First-principles data

When tetragonal NiSrGe₃ (I4mm) is calculated with r²SCAN, the interband ε2 (0.5 eV) is 45, the interband ε2 (0.75 eV) is 41, the interband ε2 (1 eV) is 37, the interband ε2 (1.25 eV) is 20, the interband ε2 (1.5 eV) is 17 and the interband ε2 (2 eV) is 21.
When rhombohedral Au₃AgMg₄ (R-3m) is calculated with r²SCAN, the interband ε2 (0.5 eV) is 65, the interband ε2 (0.75 eV) is 30, the interband ε2 (1 eV) is 21, the interband ε2 (1.25 eV) is 28, the interband ε2 (1.5 eV) is 28 and the interband ε2 (2 eV) is 13.
When hexagonal Co₃YB₂ (P6/mmm) is calculated with r²SCAN, the interband ε2 (3 eV) is 12 and the interband ε2 (5 eV) is 10.
We ran r2SCAN+rVV10 on monoclinic Pt₂Ba₃As₄ (C2/m) and found that its interband ε2 (3 eV) is 9.9 and its interband ε2 (5 eV) is 5.9.
We ran r²SCAN on tetragonal AlMgLa₂ (P4/mmm) and found that its interband ε2 (3 eV) is 12 and its interband ε2 (5 eV) is 3.6.
We ran r²SCAN on Pt4B (P4/nmm) and found that its interband ε2 (3 eV) is 12 and its interband ε2 (5 eV) is 8.4.
We ran r²SCAN on Pt7Zn (Fm-3m) and found that its interband ε2 (3 eV) is 9.6 and its interband ε2 (5 eV) is 4.9.
When tetragonal Zr₂MgYN (P4/mmm) is calculated with r²SCAN, the interband ε2 (0.5 eV) is 11, the interband ε2 (0.75 eV) is 22, the interband ε2 (1 eV) is 25, the interband ε2 (1.25 eV) is 20, the interband ε2 (1.5 eV) is 20 and the interband ε2 (2 eV) is 14.